Simulation summary

formula  symmetry  case  theory  remark  result
Ge5SiAsP5  -  two-dimensional (2D) nanosheet  LDA  doubtful  CBM depth below vacuum 4.46 eV
AgCuAs2Te2  Pmn21  (100) surface, 8.7 Å film  SCAN  doubtful: it includes the strain energy of another functional's geometry  surface energy σ 0.32 J/m²